compound & space group & system & theory & remark & result \\
\hline
Sc$_{5}$SbSe$_{5}$(100) slab & C2/m & 5.8-Å-thick slab & HSE & - & calculated smallest direct gap 0.523 eV \\
Bi$_{2}$Ti$_{6}$N & P$\bar{3}$m1 & neutral interstitial oxygen, 27 atoms per supercell & DFT-LDA & - & density of states N(E) averaged over approximately E$_{F}$ ± 0.4 eV 1.060 states/eV per atom \\
Pd$_{8}$BaP$_{2}$ & C2/m & - & MACE-MPA-0 (machine-learned potential) & without LO-TO splitting & highest Γ-point phonon frequency 323 cm⁻¹ \\
MgSO$_{4}$ & Pmn2$_{1}$ & silver dopant on a magnesium site, 1/4 substitution & AM05 & - & total spin magnetic moment of the cell 0.929 Bohr magnetons; highest spin magnetic moment among all atomic sites 0.420 Bohr magnetons \\